First-principles data

Hf2Ti2In (space group Immm) / optB88-vdW (remark: doubtful: it includes the strain energy of another functional's geometry) / Ti4In–Hf4In mixing energy (Immm endmembers as reference): 1.734 meV per atom